According to r²SCAN+rVV10, NpNd2Tl3S6 (space group No. 12) (remark: 4f levels left out) has a calculated SOC-corrected band gap of 1.23 eV.
At the r2SCAN meta-GGA level, amorphous Zr54Ta46 (remark: a learned potential made the glass) shows a tensile modulus of 70.865 GPa.
At the r²SCAN+rVV10 level, a Sb (0001)/B-terminated TiB2 (0001) stack shows a W_ad (capped at 2γ_metal) of 0.43 J m⁻².
According to r2SCAN meta-GGA, Au4Cu5 (space group No. 139) has a gold electric field gradient (V_zz) of 2.22 ×10²¹ V/m², an Au-site field-gradient asymmetry parameter of 0.02, an Au quadrupolar coupling magnitude of 29.4 MHz and a highest nuclear quadrupole resonance frequency of gold of 14.7 MHz.